We ran r2SCAN+rVV10 on the reaction Al-N + H2O → Al-OH + H-N of one molecule with one Al-N bond in amorphous AlN (at one 1.86 Å bond picked for a low product, with the attacked Al bonded to 4 N, and the leaving N to 4 Al at angles of 94°, 101° and 139° to the bond) (remark: this method missed its lab check on reaction energies; a learned potential made the glass; other bonds change too; the search is unsure in glasses with a metal; the molecule falls apart with no barrier; the attacked bond doesn't fully break) and found that its reaction Gibbs energy at 25 °C and 1 bar partial pressure of each gas is -1.69 eV, its reaction Gibbs energy at 400 °C and 1 bar partial pressure of each gas is -1.00 eV and its reaction Gibbs energy at 900 °C and 1 bar partial pressure of each gas is -0.10 eV.

We ran r²SCAN on LiTaO3 (space group R3c) (LiNbO3-type structure, in compression along [10-10], other stresses relaxed) and found that its frequency of the softest non-translational phonon mode in a small supercell under 12% compressive strain (negative values denote imaginary modes) is 2.10 THz and its frequency of the softest non-translational phonon mode in a small supercell under 16% compressive strain (negative values denote imaginary modes) is 1.50 THz.

When the point defect Y_In in ordered In0.125Al0.875N (space group Cm) (an ordered alloy, with the pure elements as reservoirs) is calculated with rev-vdW-DF2 with HSE06 band edges (remark: not checked against measurements), the energy of defect formation with the Fermi level at the gap centre is -2.11 eV and the ground-state defect charge for E_F − E_V = E_g/2 is 0.00 e.

We ran rev-vdW-DF2//r2SCAN+rVV10 on an inhibitor layer of hexanethiol (bound by HexSH → C6H13S* + ½ H2) on TiN(100) (clean surface) (1.78 nm² cell) (remark: r2SCAN+rVV10 missed its lab check on layers' densities and losses) and found that its ΔE per molecule added, θ = 0 → 0.6 nm⁻² is -1.51 eV, its ΔE per molecule added, θ = 0.6 → 1.1 nm⁻² is -1.63 eV, its ΔE per molecule added, θ = 1.1 → 1.7 nm⁻² is -1.62 eV, its ΔE per molecule added, θ = 1.7 → 2.2 nm⁻² is -1.76 eV, its ΔE per molecule added, θ = 2.2 → 3.4 nm⁻² is -1.38 eV and its ΔE per molecule added, θ = 3.4 → 3.9 nm⁻² is -1.38 eV.

We ran r2SCAN-D4//ωB97X-D3(BJ) on the gas-phase protolysis SiH3N(CH3)2 + HCl → SiH2ClN(CH3)2 + H2 and found that its reaction enthalpy ΔH_r (298 K) is -107.3 kJ/mol.

We ran ωB97M-V/C-PCM//B3LYP-D4 on Si-Si bond scission by HF(aq) in SiH2(OH)-Si(SiH3)2GeH3 (a molecular model of SiGe) (3 further explicit waters, etchant at 1 mol/L, an alternative to the lowest path found, associative path) (remark: this method missed its lab check) and found that its effective activation Gibbs energy at 25 °C (maximum rise above the lowest preceding minimum, reactants included) is 76.5 kJ/mol.

When an O atom (bonded to 2 In and 1 Ga; 3.45 Å from the defect) at an O vacancy (charge 0; the missing O was bonded to 3 Ga; nearest metals Ga at 1.7 Å, Ga at 1.9 Å, Ga at 2.4 Å, Ga at 2.8 Å and Zn at 3.3 Å) in a-InGaZnO4 obtained at a quenching rate of 3 K ps⁻¹ is calculated with LAK on r2SCAN geometries (remark: such values missed their lab check; a learned potential made the glass), the NQCC C_Q for ¹⁷O is -4.57 MHz.

When an S atom (bonded to 2 O) of intact adsorbed SO2 on bare Si(100), with buckled dimers (p(2×2)) (coverage 0.85 per nm²) is calculated with r2SCAN ΔSCF on r2SCAN+rVV10 geometries (remark: not checked against measurements; less sure, as electrons probably drifted into a level that the hole pulls down), the S 2p3/2 core-level shift with respect to S bound to 2 O atoms in gaseous SO2 is -5.26 eV and the final-state contribution to the S 2p3/2 core-level shift relative to S bonded to 2 O in gas-phase SO2 is -3.34 eV.

We ran r2SCAN+rVV10 on HfCl4 adsorbed on a full inhibitor layer of butanethiol (bound by BuSH → C4H9* + S* + ½ H2; 2.7 per nm²) on bare tungsten(110) (1.48 nm² cell) (remark: not checked against measurements) and found that its molecular E_ads, negative for exothermic adsorption is -0.60 eV.

We ran B3LYP-D4/C-PCM on the second intermediate in the aqueous cleavage of the Si-N bond of Si(NH2)3-NHSi(CH3)3 (a cluster model of SiCN) by water (helped by H3PO4) (3 further explicit waters, etchant at 1 mol/L, associative path; at this point: adduct) and found that its distance between the central Si and the leaving N is 1.752 Å, its Si-O bond length (entering group) is 1.676 Å and its angle between the newly bound group and the leaving group at the reaction center is 112 degrees.

We ran r2SCAN ΔSCF on r2SCAN+rVV10 geometries on a surface Si atom (bonded to 3 O, and to C of the adsorbate; 1.4 Å below the adsorbate-free surface's top heavy atom) beside reacted AlMe2Cl (split into CH3AlCl (on O) and CH3 (on Si)) on dehydrated amorphous SiO2 with strained, exposed Si sites and 1.4 free OH/nm² (coverage 0.69 per nm²) (remark: its lab check passed, but had no case like this; one small patch, and a learned potential made the glass; the surface is metastable, as it has a lower form; other products may be lower) and found that its BE(Si 2p3/2) relative to E_vac of the surface prior to adsorption (single-line experimental calibration) is 108.47 eV, its Si 2p3/2 binding energy shift relative to the substrate peak is -0.34 eV, its initial-state Si 2p3/2 chemical shift referenced to the substrate signal is -0.26 eV and its ΔBE_final(Si 2p3/2) vs. substrate peak is -0.08 eV.

We ran r²SCAN on the point defect Hf_Si in CoSi (space group P2_13) and found that its defect relaxation volume (216-site supercell) is 11.1 Å3, its shortest defect–Co distance is 2.46 Å and its Bader charge of the Hf defect atom is 1.51 e.

When solid Ti(C11H20N3)(iPr-guan)(NMe2)2 (C11H20N3 has SMILES CC(C)(C)n1ccn(C(C)(C)C)c1=[N-]) (molecular crystal, space group P212121, 4 formula units per primitive cell) is calculated with rev-vdW-DF2, the ρ is 1.151 g cm⁻³, the smallest unit cell dimension is 11.248 Å, the second-largest lattice constant is 14.303 Å and the lattice constant along the longest cell axis is 17.963 Å.

We ran r2SCAN+rVV10 on the H2S/RuAl(110) adsorption system with a bare substrate (coverage 1.00 per nm², intact) (remark: at best metastable, as a reacted form is lower in r2SCAN+rVV10) and found that its deformation energy of the surface is 0.19 eV, its adsorbate deformation energy is 0.01 eV, its interaction energy (E_int) of the distorted fragments, adsorbate and surface is -1.51 eV, its nonlocal correlation contribution to the adsorption energy (dispersion) is -0.22 eV, its ΔZPVE upon adsorption is 0.10 eV and its highest harmonic wavenumber of the adsorbate is 2454 cm-1.

When the reaction Ga* + 3 HCl(g) + NH3(g) → Ga vacancy holding 3 H + GaCl3(NH3)(g) at a top Ga atom (originally bonded to 3 O) on bare β-Ga2O3(010) (1.37 nm² cell) is calculated with rev-vdW-DF2//r2SCAN+rVV10 (remark: not checked against measurements; the surface is metastable, as it has a lower form), the overall reaction energy, normalized per atom removed is -5.00 eV.

We ran HISS on the F-for-O substitution in amorphous In-Ga oxide with 1 In to every 2 Ga (at an O site originally bonded to Ga at 1.93 Å, Ga at 1.95 Å, Ga at 1.97 Å, In at 2.15 Å, Fermi level at the conduction band minimum, against ½F2 and ½O2) (remark: a learned potential made the glass; not checked against measurements; one site in one model; may include the glass's own relaxation; the ion has left its site, so it's more like an interstitial near a neutral vacancy) and found that its E_form, charge state -1 is 0.22 eV.

We ran PBEsol (partly with r2SCAN force constants) + T-matrix and Boltzmann transport on Y on Al's site in alpha-Al2O3 (space group R-3c) (neutral, 1e20 defects/cm³) (remark: the same calculation in r2SCAN missed its lab check) and found that its mean phonon-defect scattering rate τ⁻¹ at a frequency of 2 THz is 1.6 ns⁻¹, its mean phonon-defect scattering rate τ⁻¹ at a frequency of 3 THz is 26 ns⁻¹, its mean phonon-defect scattering rate τ⁻¹ at a frequency of 4 THz is 220 ns⁻¹, its mean phonon-defect scattering rate τ⁻¹ at a frequency of 6 THz is 120 ns⁻¹, its mean phonon-defect scattering rate τ⁻¹ at a frequency of 8 THz is 120 ns⁻¹ and its mean phonon-defect scattering rate τ⁻¹ at a frequency of 12 THz is 150 ns⁻¹.

When the aqueous equilibrium [Sn(OH)6]²⁻ + HF ⇌ [SnF(OH)5]²⁻ + H2O is calculated with r2SCAN-D4/SMD//B3LYP-D4 with 12 explicit outer waters (remark: not checked against measurements, and ωB97M-V/SMD's mean absolute error on binding constants is 1.8 log units), the log K at 25 °C is 5.7.

We ran ωB97X-D3(BJ) on gaseous ScCl2(SH) (name: dichloro(sulfanyl)scandium) and found that its Sc(center)–Cl(ligand) distance is 2.277 Å, its scandium–sulfur distance is 2.354 Å, its angle Cl-Sc-Cl is 125 degrees, its Cl-Sc-S bond angle (min.) is 117 degrees and its largest chlorine–scandium–sulfur bond angle is 118 degrees.

When SiH4* + F* → SiH3* + HF* on Si-terminated TaSi2(10-12) is calculated with harmonic transition-state theory on rev-vdW-DF2 (remark: this method missed its lab check on barriers; the surface itself rearranges; the barrier may be far too high, as the path may not begin at the reactant's lowest pose), the 200 °C forward rate constant per site at unit coverages, log10(k/s⁻¹) is -2.9, the 300 °C forward rate constant per site at unit coverages, log10(k/s⁻¹) is -0.1, the 400 °C forward rate constant per site at unit coverages, log10(k/s⁻¹) is 1.9 and the log10 of the reverse rate coefficient in s⁻¹ per surface site at 300 °C, for unit coverages of the reacting species is 6.4.

When aqueous-phase Ge–H scission of GeF3-H by the HF2⁻ ion (3 further explicit waters, etchant at 1 mol/L, associative path) is calculated with ωB97M-V/SMD//B3LYP-D4 (remark: this method missed its lab check; no saddle was found, so a constrained structure stands in for it), the electronic energy of transition state 1 (germanium–fluorine bond formation) referenced to the infinitely separated reactants is -19.2 kJ/mol.

We ran HSE06 on r2SCAN+rVV10 geometries on Ti-substituted Hf0.5Zr0.5O2 with the tetragonal P42/nmc structure and an Ti cation fraction of 6.25% (clamped to the polar phase's (001) plane at +1% biaxial strain, in its own lowest orientation, one quasi-random Hf15Zr15Ti2O64 cell) (remark: not checked against measurements; the tetragonal cell is distorted, and is tetragonal only on average) and found that its top of the occupied states relative to that of the polar orthorhombic Pca2_1 film, anion-aligned is -0.15 eV and its E_CBM − E_CBM(polar Pca21 film), aligned at the anions is 0.37 eV.

We ran r2SCAN+rVV10 on polar orthorhombic (Pca21) Hf0.5Zr0.5O2 with Sc on 3.12% of the cation sites and P on 3.12% of the cation sites (stress-free, one quasi-random Hf15Zr15ScPO64 cell, single domain, axis 1 the long one and 3 along the polarization as counted from fluorite) (remark: not checked against measurements) and found that its piezo coefficient d33 is -1.8 pm/V, its piezo coefficient d31 is -3.4 pm/V, its piezo coefficient d32 is -2.5 pm/V, its piezo coefficient d15 is -2.6 pm/V, its piezo coefficient d24 is 7.5 pm/V and its d33,f piezo coefficient of a clamped thin film (c-axis direction) is -3.74 pm/V.

When the gas-phase ion-pair formation e⁻ + ZrCl2(NMe2)2 → ZrCl(NMe2)2⁺ + Cl⁻ + e⁻ is calculated with r2SCAN-D4//ωB97X-D3(BJ) (remark: not checked against measurements), the thermodynamic threshold (T = 0 K) is 7.56 eV.